Simulation summary

We ran r2SCAN+rVV10 on Rh_5/SiO2(101) (α-cristobalite, 4.9 NH2 nm⁻²) (lowest flat-lying form) (remark: may include a change of the surface itself; the surface is metastable, as it has a lower form; the flat form isn't level) and found that its closest Rh···Rh contact within the cluster is 2.37 Å, its nearest-neighbor distance to a surface N atom is 1.96 Å, its net Bader charge of the cluster is -0.19 e, its sum of the Hirshfeld spin moments of the cluster atoms is 3.0 μB and its cluster–substrate binding energy excluding the relaxation of the detached cluster (positive = bound) is 3.21 eV.